Calculations on the reaction iPr-amd* → CH3CH(CH3)NCCH3* + CH3CH(CH3)N* on Al/Cu-terminated θ-CuAl2(101) (iPr-amd: N,N'-diisopropylacetamidinate) with harmonic transition-state theory on RPBE//rev-vdW-DF2 yield a log10 of the rate constant of the forward reaction in s⁻¹ at 200 °C of -0.8, a log10 of the rate constant of the forward reaction in s⁻¹ at 300 °C of 1.4, a log10 of the rate constant of the forward reaction in s⁻¹ at 400 °C of 2.9 and a log10 of the reverse rate constant in s⁻¹ at 300 °C, per site at unit coverages of -3.3.
Calculations on the surface step MoBr4* + H* → MoBr3* + HBr* on Si-terminated tetragonal MoSi2(112) with 7.3 H per nm² already adsorbed (surface cell area 1.24 nm²) with harmonic transition-state theory on RPBE//rev-vdW-DF2 (remark: the surface itself rearranges; the layer rearranges into a higher form than its reference, and a lower one may exist; only an estimate, as no saddle converged; may be too fast, as any rise to the separated fragments isn't counted) yield a base-10 logarithm of the per-site forward rate constant in s⁻¹ at 200 °C and unit coverages of -4.3, a base-10 logarithm of the per-site forward rate constant in s⁻¹ at 300 °C and unit coverages of -1.1 and a base-10 logarithm of the per-site forward rate constant in s⁻¹ at 400 °C and unit coverages of 1.2.
Calculations on Ti(CH3)Cl3(a) → Ti(CH2)Cl3(a) + H(a) on the Al-terminated (110) face of Al3Ti with harmonic transition-state theory on optB88-vdW//rev-vdW-DF2 (remark: the same calculation in rev-vdW-DF2 missed its lab check on barriers) yield a log10 of the rate constant of the forward reaction in s⁻¹ at 200 °C of 0.6, a log10 of the rate constant of the forward reaction in s⁻¹ at 300 °C of 2.8, a log10 of the rate constant of the forward reaction in s⁻¹ at 400 °C of 4.3, a log10 of the reverse rate constant in s⁻¹ at 300 °C, per site at unit coverages of 5.7 and a log₁₀ of the surface reaction probability per collision from the gas phase at 300 °C of 0.0.
Calculations on MoHF5(a) → MoF5(a) + H(a) on the Mo(110) facet with harmonic transition-state theory on RPBE//rev-vdW-DF2 (remark: the saddle is mainly another motion than the bond's breaking) yield a log10 of the rate constant of the forward reaction in s⁻¹ at 200 °C of 7.7, a log10 of the rate constant of the forward reaction in s⁻¹ at 300 °C of 8.6, a log10 of the rate constant of the forward reaction in s⁻¹ at 400 °C of 9.3 and a log10 of the reverse rate constant in s⁻¹ at 300 °C, per site at unit coverages of 0.4.
With harmonic transition-state theory on r²SCAN+rVV10//rev-vdW-DF2, we obtain for the reaction CH3OH* → CH3* + OH* on Ru(0001) precovered with 1.9 (Cp) per nm² (1.59 nm² cell) (remark: the same calculation in rev-vdW-DF2 missed its lab check on clean surfaces' barriers) a log10 of the rate constant of the forward reaction in s⁻¹ at 200 °C of -4.5, a log10 of the rate constant of the forward reaction in s⁻¹ at 300 °C of -1.3, a log10 of the rate constant of the forward reaction in s⁻¹ at 400 °C of 0.9, a log10 of the reverse rate constant in s⁻¹ at 300 °C, per site at unit coverages of -11.0 and a log10(s_r) at 300 °C, with s_r the reactive sticking coefficient without blocking by the layer of -11.3.
Calculations on the reaction Rh(EtCp)(cod)* → Rh(cod)* + (EtCp)* on Rh(100) (cod: 1,5-cyclooctadiene) with harmonic transition-state theory on rev-vdW-DF2 (remark: this method missed its lab check on barriers; an adsorbed state has a lower form, perhaps behind a barrier; only an estimate, as no saddle converged) yield a log10 of the rate constant of the forward reaction in s⁻¹ at 200 °C of 9.0, a log10 of the rate constant of the forward reaction in s⁻¹ at 300 °C of 9.5 and a log10 of the rate constant of the forward reaction in s⁻¹ at 400 °C of 10.0.
With harmonic transition-state theory on RPBE//rev-vdW-DF2, we obtain for the reaction Ru(C6H6)(chd)* → Ru(cyclo[CCHCHCHCHCH])(chd)* + H* on Al/Ru-terminated RuAl(110) (chd: 1,3-cyclohexadiene) (remark: the reactant is unbound in this method, so this means little) a log10 of the rate constant of the forward reaction in s⁻¹ at 200 °C of 9.5, a log10 of the rate constant of the forward reaction in s⁻¹ at 300 °C of 10.0 and a log10 of the rate constant of the forward reaction in s⁻¹ at 400 °C of 10.3.
With harmonic transition-state theory on RPBE//rev-vdW-DF2, we obtain for Ir(COD)(Cp)(ads) → Ir(cyclo[CCH2CH2CHCHCH2CH2CH])(Cp)(ads) + H(ads) on Ir(100) (cod: 1,5-cyclooctadiene) a log10 of the rate constant of the forward reaction in s⁻¹ at 200 °C of 3.1, a log10 of the rate constant of the forward reaction in s⁻¹ at 300 °C of 4.9, a log10 of the rate constant of the forward reaction in s⁻¹ at 400 °C of 6.1 and a log₁₀ of the surface reaction probability per collision from the gas phase at 300 °C of -12.3.
With harmonic transition-state theory on optB88-vdW//rev-vdW-DF2, we obtain for the reaction Si2Cl6* → 2 SiCl3* on Si-terminated CoSi2(111) precovered with 1.3 iPr-amd per nm² (1.49 nm² cell, iPr-amd: N,N'-diisopropylacetamidinate) (remark: the same calculation in rev-vdW-DF2 missed its lab check on clean surfaces' barriers; only an estimate, as no saddle converged; may be too fast, as any rise to the separated fragments isn't counted) a log10 of the rate constant of the forward reaction in s⁻¹ at 200 °C of -7.2, a log10 of the rate constant of the forward reaction in s⁻¹ at 300 °C of -3.6, a log10 of the rate constant of the forward reaction in s⁻¹ at 400 °C of -1.1 and a log10(s_r) at 300 °C, with s_r the reactive sticking coefficient without blocking by the layer of -14.5.
With harmonic transition-state theory on optB88-vdW//rev-vdW-DF2, we obtain for the surface reaction HF(a) → F(a) + H(a) over Si-terminated Mo3Si(110) precovered by F at 8.9 per nm² (surface cell area 1.35 nm²) (remark: the same calculation in rev-vdW-DF2 missed its lab check on clean surfaces' barriers; the surface itself rearranges) a log10 of the rate constant of the forward reaction in s⁻¹ at 200 °C of 4.5, a log10 of the rate constant of the forward reaction in s⁻¹ at 300 °C of 6.0, a log10 of the rate constant of the forward reaction in s⁻¹ at 400 °C of 7.1 and a log10 of the reverse rate constant in s⁻¹ at 300 °C, per site at unit coverages of 1.3.
Calculations on the reaction ZrCp2Cl2* + AlI2* → ZrCp2Cl* + AlClI2* on Al-terminated D023-ZrAl3(110) with harmonic transition-state theory on rev-vdW-DF2 (remark: this method missed its lab check on barriers; a lower minimum lies just before the saddle) yield a base-10 logarithm of the per-site forward rate constant in s⁻¹ at 200 °C and unit coverages of 13.0, a base-10 logarithm of the per-site forward rate constant in s⁻¹ at 300 °C and unit coverages of 12.8 and a base-10 logarithm of the per-site forward rate constant in s⁻¹ at 400 °C and unit coverages of 12.6.
Calculations on the decomposition of adsorbed SiH3CH3 to adsorbed SiH2CH3 and adsorbed H on silicon-terminated tetragonal WSi2(112) with 14.5 extra silicon atoms preadsorbed per square nanometer (surface cell area 1.24 nm²) with harmonic transition-state theory on optB88-vdW//rev-vdW-DF2 (remark: the same calculation in rev-vdW-DF2 missed its lab check on clean surfaces' barriers; the surface itself rearranges; the layer rearranges into a lower form than its reference; an adsorbed state may be short-lived; the search may have missed a lower arrangement of the layer) yield a log10 of the rate constant of the forward reaction in s⁻¹ at 200 °C of 7.5, a log10 of the rate constant of the forward reaction in s⁻¹ at 300 °C of 8.1 and a log10 of the rate constant of the forward reaction in s⁻¹ at 400 °C of 8.6.
With harmonic transition-state theory on optB88-vdW//rev-vdW-DF2, we obtain for hydrogen transfer to the surface (Si3H8* → SiH3SiH2SiH2* + H*) on Si-terminated C54-TiSi2(111) with an initial F adatom density of 15.4 nm⁻² (surface cell area 1.36 nm²) (remark: the same calculation in rev-vdW-DF2 missed its lab check on clean surfaces' barriers; the surface itself rearranges; the layer rearranges into a lower form than its reference; an adsorbed state may be short-lived; it may split as it lands; the layer has a lower arrangement that the search missed; counts from the reactant's rearranged layer; may include a further rebuilding of the surface) a log10 of the rate constant of the forward reaction in s⁻¹ at 200 °C of -3.8, a log10 of the rate constant of the forward reaction in s⁻¹ at 300 °C of -1.2 and a log10 of the rate constant of the forward reaction in s⁻¹ at 400 °C of 0.7.
With harmonic transition-state theory on optB88-vdW//rev-vdW-DF2, we obtain for the RuO4* → RuO3* + O* reaction on CH3-precovered (7.2 CH3/nm²) RuSi(110) of CsCl type with Ru/Si termination (surface cell area 0.97 nm²) (remark: the same calculation in rev-vdW-DF2 missed its lab check on clean surfaces' barriers; the surface itself rearranges; an adsorbed state may be short-lived; no saddle, and the path may rise further; may be too fast, as any rise to the separated fragments isn't counted) a log10 of the rate constant of the forward reaction in s⁻¹ at 200 °C of 9.2, a log10 of the rate constant of the forward reaction in s⁻¹ at 300 °C of 9.8 and a log10 of the rate constant of the forward reaction in s⁻¹ at 400 °C of 10.2.
With harmonic transition-state theory on RPBE//rev-vdW-DF2, we obtain for the surface reaction Al(N(CH3)2)2(ads) + NiCl2(ads) → Al(N(CH3)2)2Cl(ads) + NiCl(ads) on Al-terminated Ni2Al3(10-11) a base-10 logarithm of the per-site forward rate constant in s⁻¹ at 200 °C and unit coverages of 4.5, a base-10 logarithm of the per-site forward rate constant in s⁻¹ at 300 °C and unit coverages of 5.9, a base-10 logarithm of the per-site forward rate constant in s⁻¹ at 400 °C and unit coverages of 6.8 and a log10 of the reverse rate constant in s⁻¹ at 300 °C, per site at unit coverages of 1.3.
With harmonic transition-state theory on rev-vdW-DF2, we obtain for the reaction CH2C(O)CHCHCHCH* + O* → CH2C(O)CHCHCHC* + OH* on Pt(111) (remark: this method missed its lab check on barriers) a base-10 logarithm of the per-site forward rate constant in s⁻¹ at 200 °C and unit coverages of -1.4, a base-10 logarithm of the per-site forward rate constant in s⁻¹ at 300 °C and unit coverages of 1.1, a base-10 logarithm of the per-site forward rate constant in s⁻¹ at 400 °C and unit coverages of 2.9 and a log10 of the reverse rate constant in s⁻¹ at 300 °C, per site at unit coverages of 2.1.